Computed values

Calculations on the reaction GeH4(g) → GeH3* + H* (dissociative adsorption) at two neighbouring atoms of a step's edge (bare Si and bare Si) on otherwise H-passivated Si(001)-2×1 surface with non-rebonded SB steps (in-plane supercell area 4.73 nm²) with r2SCAN+rVV10 (remark: not checked against measurements) yield an adsorption energy before reaction (negative if bound) of -0.22 eV and a reaction energy from separated reactants to product of -2.43 eV.